Simulation summary

r2SCAN+rVV10 run on Li2Ag4PbBr8 (P-3m1) finished: ρ = 5.78 g/cm^3, signed distance to the hull of all other phases (positive above) = 32 meV atom⁻¹, cohesive energy per atom = 2.93 eV/atom
r2SCAN run on Ho2Ir (Pnma) finished: compression modulus = 81 GPa
perturbation theory (r2SCAN) run on CuHg2AlTe4 (I-42m), temperature: 600, bands: hse06, carriers: electrons, doping: 19 finished: electronic relative permittivity ε_el provided to AMSET = 11.6
r2SCAN run on NaHf5Al4C8 (R-3m) finished: ΔE_f = -0.66 eV/atom
r2SCAN run on HgGa4P4Se(11-20) surface (R3m) finished: surface energy σ = 0.66 J/m2
AMSET without the carriers' screening of phonons (r2SCAN's bands fitted to HSE06's, with spin-orbit coupling) run on Mo3Te2Se4 (C2/c), temperature: 900, bands: hse06, carriers: electrons, doping: 19 finished: n-type carrier mobility at 900 K computed with AMSET = 97 cm²/(V s), AMSET-calculated n-type mobility at 900 K along the axis with the second-highest mobility = 88 cm²/(V s), fraction of electron scattering due to polar phonons in the pure crystal at 900 K = 76 %, 1/τ_POP (electrons, pure crystal, 900 K) = 15.1 per ps, electron mobility at n = 10¹⁹ cm⁻³ and 900 K (AMSET) = 54 cm²/(V s), electrical conductivity at an electron concentration of 10¹⁹ cm⁻³ and 900 K (AMSET) = 87 S/cm
r2SCAN run on Ba4Ca2YAgHf8O24 (Pm) finished: modulus of rigidity (G) = 88 GPa, elastic modulus (E) = 224 GPa
r2SCAN run on Ca2OBr2 (P21/m) finished: compression modulus = 25 GPa
r2SCAN run on BaSrV2O6 (P4/mmm) finished: ρ = 5.97 g/cm^3, signed distance to the hull of all other phases (positive above) = 41 meV atom⁻¹, cohesive energy per atom = 6.02 eV/atom, density of states at the Fermi level = 0.29 per eV per atom
r2SCAN run on NbV3Co4Si4 (P-43m) finished: atomic volume = 13.4 A^3/atom
r2SCAN+rVV10 run on Ga2GeSe(102) surface (I-42d) finished: surface energy σ = 0.81 J/m2
r2SCAN+rVV10 with the gap of HSE06, with independent particles run on β-SbO2 (C2/c) finished: extinction coefficient k of the film at 193 nm = 0.84, 193 nm refractive index (RI) of the film = 2.55
r2SCAN run on SrCaIn4As4 (P-3m1) finished: atomic volume = 27.7 A^3/atom
r2SCAN run on Be2SnSiP4 (P-4m2) finished: modulus of rigidity (G) = 64 GPa, elastic modulus (E) = 155 GPa
HSE06 run on SiS2 (I-4) finished: ΔE_f = -0.73 eV/atom; vs expt.: SiS2 (Ibam): formation enthalpy = -250.6 kJ/mol (298 K)
r2SCAN run on Na2BaW2O8 (R-3) finished: ΔE_f = -2.53 eV/atom
r2SCAN+U run on paramelaconite (Cu4O3) finished: ΔE_f = -0.71 eV/atom
r2SCAN run on Sc2TcCu (Pmma) finished: atomic volume = 17.0 A^3/atom
r2SCAN run on Ca3GeN3(0001) surface (R-3) finished: surface energy σ = 1.01 J/m2
perturbation theory (r2SCAN) run on TiPdPb (F-43m), temperature: 600, bands: hse06, carriers: electrons, doping: 19 finished: electronic relative permittivity ε_el provided to AMSET = 24.9
r2SCAN run on PdCu3Al8 (Pm-3m) finished: modulus of rigidity (G) = 56 GPa, elastic modulus (E) = 145 GPa
r2SCAN run on Y16Cu2P8S7 (P-3m1) finished: optical transmission window width above the lowest-energy plasmon = 0.00 eV, hyperbolic window width ΔE = 0.00 eV, C* (CIE L*C*h) = 22, lightness L* = 44, redness (a*) = -3, color coordinate b* = -22
r2SCAN run on BeSb2 (P41212) finished: ΔE_f = 0.01 eV/atom
HSE06 run on InSCl (Pbca) finished: atomic volume = 31.3 A^3/atom